DFT results

Compound & Space group & Functional & Remark & Onset of the high-absorption region (α ≥ 10/μm) [eV] & Reflectance R at λ = 589 nm [%] & Optical constant n at 589 nm & Im(ñ) at 589 nm \\
\hline
tetragonal Br3 Cs1 Ge1 & No. 123 & HSE06 hybrid DFT & doubtful: the k-mesh, or the interpolation on it, may be too coarse & 2.353 & 19.97 & 2.571 & 0.313 \\